DFT results

| Formula | Symmetry | Functional | Result |
|---|---|---|---|
| MnPt2Ga2 | Pmmn | r2SCAN | electrons per atom (filled shells, Mn 3d) 5.5; band centre from the Fermi level (filled shells, Mn 3d) -3.27 eV; electrons per atom (filled shells, Pt 5d) 9.0; band centre from the Fermi level (filled shells, Pt 5d) -4.03 eV; electrons per atom (filled shells, Ga 4s) 1.2; band centre from the Fermi level (filled shells, Ga 4s) -6.99 eV |
| Na3PdGa3O8 | R-3m | r2SCAN | electrons per atom (filled shells, Pd 4d) 7.9; band centre from the valence band top (filled shells, Pd 4d) -3.33 eV; electrons per atom (filled shells, Ga 4s) 0.5; band centre from the valence band top (filled shells, Ga 4s) -5.23 eV; electrons per atom (filled shells, Ga 4p) 0.7; band centre from the valence band top (filled shells, Ga 4p) -3.43 eV |
| Mn3FeN | Pm-3m | r2SCAN | electrons per atom (filled shells, Mn 3d) 5.6; band centre from the Fermi level (filled shells, Mn 3d) -2.83 eV; electrons per atom (filled shells, Fe 3d) 6.7; band centre from the Fermi level (filled shells, Fe 3d) -2.76 eV; electrons per atom (filled shells, N 2p) 4.4; band centre from the Fermi level (filled shells, N 2p) -6.39 eV |
| NiSc6Se5 | C2/m | r2SCAN | electrons per atom (filled shells, Ni 3d) 8.7; band centre from the Fermi level (filled shells, Ni 3d) -2.41 eV; electrons per atom (filled shells, Sc 3d) 1.9; band centre from the Fermi level (filled shells, Sc 3d) -2.53 eV; electrons per atom (filled shells, Se 4p) 4.8; band centre from the Fermi level (filled shells, Se 4p) -4.53 eV |